crystal	symmetry	system	method	remark	minimum Sr–N interatomic distance in charge state -2 [Å]	off-center distance of the Sr dopant, charge state -2 [Å]
Si2CN4	Aea2	Sr_C	hybrid DFT (HSE06)	this charge state isn't settled	2.20	1.86